Calculated properties

## transition state for H diffusion into Si-terminated Mo₃Si(110), the most weakly bound atom of an adsorbed layer of 10.3 H atoms/nm² (7 per cell), with the others left on the surface, between its most stable site on the surface and that up to 2.15 Å deep
rev-vdW-DF2 results
height of the hydrogen atom over the uppermost atoms of the pristine surface: -0.21 Å
shortest d(H–Mo): 1.78 Å
shortest d(H–Si): 1.80 Å
distance between H and its nearest H neighbour: 1.94 Å
distance between H and its nearest H neighbour in the adsorbed layer: 1.94 Å
QTAIM charge of H: -0.44 e